Crystal  Space group  Theory  Result
NbMn4Al  F-43m  r2SCAN  average Bader volume of Nb 15.5 Å3; average Bader volume of Mn 13.5 Å3; average Bader volume of Al 11.2 Å3
orthorhombic Ta-Cu-Ga compound Ta₇Cu₁₀Ga₃₄  Cmmm  r2SCAN  average Bader volume of Ta 15.5 Å3; average Bader volume of Cu 14.3 Å3; average Bader volume of Ga 16.5 Å3
tetragonal Lu-Ru-Cu compound Lu₃Ru₂Cu  P4/mmm  r2SCAN  average Bader volume of Lu 14.4 Å3; average Bader volume of Ru 23.6 Å3; average Bader volume of Cu 21.0 Å3
orthorhombic rubidium mercury fluoride RbHg₂F  Cmcm  r²SCAN+rVV10  average Bader volume of Rb 25.4 Å3; average Bader volume of Hg 33.4 Å3; average Bader volume of F 18.0 Å3
Pd6PtBi2  C2/m  r2SCAN  average Bader volume of Pd 16.3 Å3; average Bader volume of Pt 19.0 Å3; average Bader volume of Bi 18.5 Å3
orthorhombic Ti-Fe-Ni-Pt compound TiFeNiPt  Pmmm  r2SCAN  average Bader volume of Ti 9.1 Å3; average Bader volume of Fe 11.7 Å3; average Bader volume of Ni 12.3 Å3; average Bader volume of Pt 19.3 Å3
orthorhombic Sr-Zn compound Sr₃Zn₄  Cmcm  r2SCAN  average Bader volume of Sr 23.2 Å3; average Bader volume of Zn 30.4 Å3
tetragonal Mg-Hf-Pd compound MgHf₃Pd₁₂  P4/mmm  r2SCAN  average Bader volume of Mg 5.6 Å3; average Bader volume of Hf 12.4 Å3; average Bader volume of Pd 17.3 Å3
cubic strontium gold antimonide SrAu₄Sb  F4̄3m  r2SCAN  average Bader volume of Sr 17.3 Å3; average Bader volume of Au 21.3 Å3; average Bader volume of Sb 27.6 Å3
monoclinic potassium yttrium actinium selenide K₃Y₂AcSe₆  C2/m  r²SCAN+rVV10  average Bader volume of K 21.6 Å3; average Bader volume of Y 15.6 Å3; average Bader volume of Ac 25.4 Å3; average Bader volume of Se 40.5 Å3
Rh4IrPt4  I4/mmm  r2SCAN  average Bader volume of Rh 13.4 Å3; average Bader volume of Ir 15.0 Å3; average Bader volume of Pt 15.3 Å3
orthorhombic NaGeSbO₅  Pna2₁  r2SCAN  average Bader volume of Na 9.9 Å3; average Bader volume of Ge 7.7 Å3; average Bader volume of Sb 8.8 Å3; average Bader volume of O 16.3 Å3
goethite (FeO(OH))  -  r²SCAN+U  average Bader volume of Fe 7.7 Å3; average Bader volume of O 12.8 Å3; average Bader volume of H 1.6 Å3
rhombohedral tantalum carbide Ta₃C₂  R3̄c  r2SCAN  average Bader volume of Ta 13.8 Å3; average Bader volume of C 11.2 Å3
TiTa5Mn6  Cmmm  r2SCAN  average Bader volume of Ti 9.6 Å3; average Bader volume of Ta 14.7 Å3; average Bader volume of Mn 14.1 Å3
monoclinic Zr₂Fe₅SiB₂  Pm  r2SCAN  average Bader volume of Zr 12.0 Å3; average Bader volume of Fe 11.7 Å3; average Bader volume of Si 14.4 Å3; average Bader volume of B 9.1 Å3